First-principles data

## ScHf2Zr5 (I4/mmm)
r²SCAN results
absorption of a small sphere in water (400 to 700 nm): 17 μm²/μm³
absorption of a small sphere in water (700 to 1350 nm): 5.0 μm²/μm³

## BaMg4Pd2 (P4_2/mnm)
r²SCAN results
absorption of a small sphere in water (400 to 700 nm): 24 μm²/μm³
absorption of a small sphere in water (700 to 1350 nm): 4.6 μm²/μm³

## Pd2PtGa (P4/mmm)
r²SCAN results
absorption of a small sphere in water (400 to 700 nm): 12 μm²/μm³
absorption of a small sphere in water (700 to 1350 nm): 4.1 μm²/μm³

## Sr3Ni2Si3 (Cmcm)
r²SCAN results
absorption of a small sphere in water (400 to 700 nm): 24 μm²/μm³
absorption of a small sphere in water (700 to 1350 nm): 9.0 μm²/μm³

## CuAuZn2 (I-4m2)
r²SCAN results
absorption of a small sphere in water (400 to 700 nm): 16 μm²/μm³
absorption of a small sphere in water (700 to 1350 nm): 2.7 μm²/μm³

## Nd2MoC2 (P4_2/mnm)
r²SCAN results
absorption of a small sphere in water (400 to 700 nm): 15 μm²/μm³
absorption of a small sphere in water (700 to 1350 nm): 5.5 μm²/μm³

## Mg5In5Sn2 (C2/m)
r²SCAN results
absorption of a small sphere in water (400 to 700 nm): 5.1 μm²/μm³
absorption of a small sphere in water (700 to 1350 nm): 1.9 μm²/μm³

## AgInSn (Cm)
r²SCAN results
absorption of a small sphere in water (400 to 700 nm): 9.2 μm²/μm³
absorption of a small sphere in water (700 to 1350 nm): 2.5 μm²/μm³

## AgTa2Te4 (Pm)
r2SCAN+rVV10 results
absorption of a small sphere in water (400 to 700 nm): 10 μm²/μm³
absorption of a small sphere in water (700 to 1350 nm): 5.2 μm²/μm³

## CaAgIn6 (Cmmm)
r²SCAN results
absorption of a small sphere in water (400 to 700 nm): 7.6 μm²/μm³
absorption of a small sphere in water (700 to 1350 nm): 1.7 μm²/μm³

## BaPd2SnS4 (I-42m)
r²SCAN results
absorption of a small sphere in water (400 to 700 nm): 16 μm²/μm³
absorption of a small sphere in water (700 to 1350 nm): 8.8 μm²/μm³

## Bi2ZrF11 (Ibam)
r²SCAN results
absorption of a small sphere in water (400 to 700 nm): 3.7 μm²/μm³
absorption of a small sphere in water (700 to 1350 nm): 15 μm²/μm³